Calculated properties

At the HISS level, an N-vacancy–2H complex near the interface of an Al<sub>2</sub>O<sub>3</sub> overlayer on GaN(0001) (d = 0.9 Å into GaN, interface 2: N-polar GaN(000-1)/Al<sub>2</sub>O<sub>3</sub>) (remark: one site in one model; includes a wider rearrangement of the stack; the defect moves or rebonds away from this site; an unsure charge correction; not checked against measurements) shows a binding energy (positive if bound) relative to 2 free H atoms (charge +3 before and after) of 5.85 eV.